First-principles data

When a free-standing (110) slab of monoclinic (P21/c) Hf<sub>0.5</sub>Zr<sub>0.5</sub>O<sub>2</sub> with 8 cation layers (planes occupied alternately by Hf and Zr, each termination modified by 1 × (2 N instead of 3 O) in a 38 Å² cell) is calculated with r2SCAN+rVV10 (remark: not checked against measurements), the γ<sub>surf</sub> (mean of both faces, relative to the crystal and free NH3 and H2O at 0 K) is 3.93 J m-2, the formation energy relative to bulk monoclinic P21/c and gas-phase NH<sub>3</sub> and H<sub>2</sub>O at 0 K is 1171.6 meV per cation, the parent bulk phase energy with the monoclinic (P21/c) bulk set to zero is 0.4 meV per cation, the ΔE per 3 O → 2 N substitution (vs. bare film, NH<sub>3</sub> in, H<sub>2</sub>O out, negative if favorable) is 5.068 eV, the absolute electrostatic potential energy difference between the vacuum regions on either side of the slab is 0.31 eV and the shift in bulk-based ionization potential from the bare-slab value (averaged over both surfaces) is -0.16 eV.
We ran PBEsol on r2SCAN+rVV10 geometries on a (010)-oriented freestanding β-Ga<sub>2</sub>O<sub>3</sub> (C2/m) film 10 cation layers thick (hkl in the 12.2 × 3.0 × 5.8 Å cell setting, 3 NH<sub>3</sub>/69 Å² adsorbed on each face) (remark: not checked against measurements) and found that its γ<sub>surf</sub> (mean of both faces, relative to the crystal and free NH3 at 0 K) is 0.31 J m-2, its E<sub>rel</sub> (ref. bulk β C2/m + free NH<sub>3</sub>, T = 0 K) is 67.6 meV per cation and its reaction energy per NH<sub>3</sub> taken up by the bare film (negative if exothermic) is -1.508 eV.